DFT results

Calculations on the reaction CH3OH* + F* → CH3O* + HF* on Mo(110) precovered with 7.1 F per nm² (1.12 nm² cell) with optB88-vdW//rev-vdW-DF2 (remark: the same calculation in rev-vdW-DF2 missed its lab check on clean surfaces' barriers; the layer rearranges into a higher form than its reference, and a lower one may exist) yield an activation barrier from reactants adsorbed at infinite separation of 0.49 eV and a difference in gas-referenced transition-state energy between the covered and clean surfaces (covered − clean) of 0.25 eV.
With rev-vdW-DF2, we obtain for the surface reaction CH3C(C)CCH2(ads) + O(ads) → CH3C(C)CCH(ads) + OH(ads) on Ru(0001) (remark: this method missed its lab check) an activation barrier from reactants adsorbed at infinite separation of 1.48 eV.
Calculations on the reaction Rh(cod)* + O* → Rh(cyclo[CH2CH2CHCHCH2CHCHCH])* + OH* on Rh(211) (cod: 1,5-cyclooctadiene) with optB88-vdW//rev-vdW-DF2 (remark: the same calculation in rev-vdW-DF2 missed its lab check) yield an activation barrier from reactants adsorbed at infinite separation of 1.14 eV.